Ta(NMe2)5 adsorbed on hydroxylated wurtzite ZnO(0001), with 5.6 bridging OH per nm², adsorbed as the whole molecule, 0.92 per square nanometre | r2SCAN+rVV10 (remark: the slab has an unscreened polarization field; a bond of the surface opens) | minimum N-Zn distance between adsorbate N and surface Zn: 2.06 Å | minimum Ta-O distance between adsorbate Ta and surface O: 2.05 Å | largest adsorption-induced change in Ta-N bond length: 0.324 Å | largest adsorption-induced change in C-N bond length: 0.027 Å | largest adsorption-induced change in C-H bond length: -0.018 Å